{"compound": "bixbyite In2O3", "space_group": "Ia-3", "system": "Co on In's site, charge -1, spin 3/2, on the In site with 6 O at a mean 2.19 Å, about C2 symmetry, nucleus: In with 6 O at 2.15 to 2.21 Å, 3.33 Å from the atom with the most spin, mean of 2 alike", "method": "DD-PBE0 on HSE06 geometries", "¹¹⁵In nuclear quadrupole coupling constant [MHz]": 149, "net unpaired spin inside the atomic Voronoi polyhedron [electrons]": 0.000}